First-principles data

According to DFT-HSE06, SrCa₅Se₆ in C2/m has a calculated energy band gap of 2.98 eV.